Calculated properties

| Compound | Space group | Case | Theory | Remark | Result |
|---|---|---|---|---|---|
| Mo₉Pt₂Ag | P2/m | neutral vacancy on the platinum sublattice (V(Pt)), 24-atom simulation cell | r2SCAN | - | density of states within about 0.4 eV of the Fermi level 0.778 states/eV per atom |
| ZrMnGe₂ | P4/nmm | manganese-site molybdenum (Mo(Mn)), 1/8 substitution | LDA | - | density of states within about 0.4 eV of the Fermi level 0.548 states/eV per atom; spin polarisation near the Fermi level 8.34 % |
| Mg4Ag3Ga | P4/mmm | Zn substituting for Ag (site 2 of 2), 1 in 12 | HSE06 | doubtful | density of states within about 0.4 eV of the Fermi level 0.295 states/eV per atom |
| Ti₂Rh₉Zn | P4/mmm | neutral vacancy on the zinc sublattice (V(Zn)), 48-atom simulation cell | HISS | - | density of states within about 0.4 eV of the Fermi level 0.553 states/eV per atom |
| Pt5PbSi | P4/mmm | neutral Pb interstitial, 28-atom cell | PBEsol | - | density of states within about 0.4 eV of the Fermi level 0.360 states/eV per atom |
| FePd3 | P63/mmc | neutral Fe-on-Pd antisite, 24-atom cell | PBEsol | - | density of states within about 0.4 eV of the Fermi level 0.836 states/eV per atom; spin polarisation near the Fermi level -48.36 %; net spin moment of the cell 27.27 μB; largest spin moment on one atom 3.271 μB |
| TiAl₂ | I4₁/amd | - | HSE06 | - | density of states within about 0.4 eV of the Fermi level 0.326 states/eV per atom |
| Y₂Sc₂O | P4/mmm | neutral scandium on the yttrium site (Sc(Y)), 30-atom simulation cell | PBEsol | - | density of states within about 0.4 eV of the Fermi level 1.131 states/eV per atom |